DFT results

crystal & space group & method & result \\
\hline
Pd$_{9}$GaSn$_{2}$ intermetallic & P4/mmm & DFT-r2SCAN & mean atoms-in-molecules (AIM) charge on Pd -0.27 e; mean atoms-in-molecules (AIM) charge on Ga 0.67 e; mean atoms-in-molecules (AIM) charge on Sn 0.88 e \\
Sc$_{2}$ZrRu$_{3}$ intermetallic & P$\bar{3}$m1 & DFT-r2SCAN & bare plasma frequency ω$_{pl}$ 5.58 eV; square root of the mean-square Fermi velocity 6.22 ×10⁵ m/s; bulk resistivity × electron mean free path 10.5 ×10⁻¹⁶ Ω m²; ω$_{p}$,min 5.50 eV; Drude plasma energy (maximum over directions) 5.73 eV; best-axis ρλ 10.5 ×10⁻¹⁶ Ω m² \\